Q: What does r2SCAN meta-GGA give for TiNH in F-43m?
A: The formation energy is -1.01 eV per atom.

Task: estimate the DFT (PBEsol) result for Ba3La4Se9 in R3.
Answer: formation energy -1.95 eV per atom

Task: estimate the r2SCAN meta-GGA result for MgRh3B in Amm2.
Answer: formation energy -0.40 eV per atom

Q: What does DFT-LDA give for Ca2NiPdIn4 in Amm2 (remark: doubtful: it includes the strain energy of another functional's geometry)?
A: The formation energy is -0.54 eV per atom.

Task: estimate the DFT-LDA result for Rb2BeO2 in I4/mmm.
Answer: formation energy -1.90 eV per atom

Q: What does r2SCAN+rVV10 give for PbZn3Se3Te in P3m1?
A: The formation energy is -0.60 eV per atom.

Task: estimate the r2SCAN meta-GGA result for Mg2YAg in F-43m.
Answer: formation energy -0.19 eV per atom

Q: What does revTPSS give for KCu3S2 in P-3m1 (remark: doubtful: it includes the strain energy of another functional's geometry)?
A: The formation energy is -0.39 eV per atom.